First-principles data

At the DFT (PBEsol) level, the band of the O-H stretch of weakly hydrogen-bonded OH bonded to Si (the lower in wavenumber of 2 such; one mode per cell) at the reacting site before the step Mg-O-H* + Hf(NMe2)4 → Mg-O-Hf(NMe2)3* + HNMe2 (earlier: MgCp2 binds at O-H and loses Cp as CpH, then H2O replaces the grafted group's Cp with OH, releasing CpH) on (101)-oriented alpha-cristobalite SiO2 with 4.9 Q3 Si-OH surface sites per nm² (cell area 1.6 nm²) (remark: other bonds also changed, which the equation doesn't show) shows a d_avg of the bonds involved in the stretching mode of 0.988 Å.
At the PBEsol ΔSCF on r2SCAN geometries level, W in an interstitial position (W_{i}) in monoclinic HfO2 (charge +4, atom: Hf with 7 O at 2.01 to 2.34 Å and 1 W at 2.51 Å, 2.5 Å from the defect) (remark: such values missed their lab check, which had only other elements; the ground state's spin is unsure; the frozen core may make Hf's shifts 10 to 20% too large) shows a ΔBE(Hf 4f) vs. defect-free bulk of -0.16 eV.
At the RPBE//rev-vdW-DF2 level, the reaction ScCp3* → ScCp2* + (Cp)* on Al/Sc-terminated Al3Sc(111) precovered with 10.3 Sc per nm² (surface cell area 2.03 nm²) (remark: an adsorbed state may be short-lived; it may split as it lands; the program warned about an electronic state; only an estimate, as no saddle converged) shows an activation energy from the adsorbed reactant of 0.01 eV.
At the DD-PBE0 on r2SCAN+rVV10 geometries level, a perovskite SrZrO3/BaZrO3 (111) superlattice (1 and 1 cation planes in turn, stress-free, space group Pmn21) (remark: not checked against measurements) shows a theoretical energy band gap of 5.49 eV.